1. As2OSeS (P1, No. 1), biaxially strained by -2.4% in the (010) plane: rVV10 frequency of the lowest Γ-point optical mode (negative values denote imaginary frequencies) 47.91 1/cm
2. NbMoSSe$_{3}$ (P3m1): r2SCAN+rVV10 heat of formation -0.9 eV per atom
3. α-AlF$_{3}$ (R$\bar{3}$c): WC (remark: doubtful: it includes the strain energy of another functional's geometry) heat of formation -3.6 eV per atom [expt.: formation enthalpy -1504.1 kJ/mol (hexagonal, 298 K)]
4. K$_{2}$ScF$_{5}$ (P4/mmm): SG4 frequency of the lowest Γ-point optical mode (negative values denote imaginary frequencies) -60.40 1/cm, mean high-frequency relative permittivity 1.928, isotropically averaged refractive index n(λ → ∞) 1.389, extraordinary minus ordinary refractive index 0.018
5. HfNi (P4/nmm): DFT-PBEsol calculated electronic band gap 0.0 eV
6. SrIrRhB2 (I-4m2): DFT-HSE06 (remark: without LO-TO splitting) highest phonon wavenumber at q = 0 (without LO–TO splitting) 571 1/cm
7. Nb2PtNi (I4/mmm): PET-OMat-S (machine-learned potential) frequency of the lowest Γ-point optical mode (negative values denote imaginary frequencies) 138.6 1/cm
8. W$_{2}$Rh$_{2}$CuAl$_{3}$ (P4mm): vdW-DF-cx DOS near E$_{F}$ (about ±0.2 eV) 0.523 states/eV per atom